Calculated properties

According to r2SCAN+U, Ag₂CuMnO₄ in P2/m, #10 has a bulk-to-shear modulus ratio of 3.86, a compressional wave velocity of 5.20 km s⁻¹, a vt of 2.28 km s⁻¹, an average sound velocity of 2.58 km s⁻¹, a Debye characteristic temperature of 335 K and a minimum lattice contribution to the thermal conductivity of 1.0 W/(m·K).

According to r²SCAN, AgIn₅Sn in C2/c, #15 has a mean atomic volume of 25.6 Å³ per atom.

At the r2SCAN+rVV10 level, KCdNpCl₆ in P3̄1c, #163 shows a formation energy of -2.06 eV per atom.

According to r2SCAN+rVV10, Cs₆RaBr₈ in R3̄, #148 has an E(VB) − E(VB−1) of 0.00 eV.

At the r²SCAN level, Mg6AgSn5 in Cmmm shows a N(EF) including spin-orbit coupling of 0.33 per eV per atom.

According to r2SCAN+rVV10, ScCr2Te4 in C2/m has a d ln μ/d ln V of the magnetic moment μ of 0.38 and a K of 52.9 GPa.

At the r²SCAN level, Ti₃PdPt₂ZnIn₂ in Amm2, #38 shows a maximum integrated spin magnetization within an atomic sphere of 0.53 μ_B.

According to r2SCAN+U+rVV10, KMoCl₆ in C2/c, #15 has a critical temperature for antiferromagnetic order of 3.0 K, a mean-field ordering temperature of 4.3 K, an asymptotic Curie temperature of 0.92 K, a bandwidth of the spin-wave dispersion of 3.5 meV, a max. magnon speed of 0.95 km s⁻¹ and a lowest magnon velocity of 0.39 km s⁻¹.

According to r2SCAN+rVV10, Tl₂CuGeBr₅ in Cmc2₁, #36 has a mean atomic volume of 28.9 Å³ per atom.

According to r²SCAN, ZrTaSn in P4/nmm, #129 has a mean atomic volume of 21.1 Å³ per atom.

According to r²SCAN, Rb₅ThO₅ in C2/m, #12 has a Th magnetic moment of 0.06 μ_B.

At the r²SCAN level, Tb₂Mo₃Si₄ in P2₁/c, #14 shows a Tb-5d N(EF) per eV per Tb atom of 0.22, a Mo-4d N(EF) per eV per Mo atom of 0.71 and a Si-3p N(EF) per eV per Si atom of 0.076.